Calculated properties

* amorphous InGaZnO$_{4}$ generated with a cooling rate of 270 K/ps, Zn atom (neighbours O at 1.98, 2.01, 2.07, 2.23 and 2.28 Å; nearest metal Zn at 2.82 Å; 2.43 Å from the defect) at interstitial H (charge 0; as H on metal; nearest metals Zn at 1.8 Å, Ga at 2.3 Å, Zn at 2.4 Å, Ga at 2.5 Å and Ga at 3.3 Å): HSE06 on r2SCAN geometries (remark: a learned potential made the glass; the structure isn't a minimum in HSE06; this form is never the stable one in HSE06) s-projected atomic spin population (PAW sphere) -0.002 electrons, p spin population ρ$_{p}$ inside the atom's PAW sphere -0.002 electrons, on-site d spin population (PAW sphere) 0.001 electrons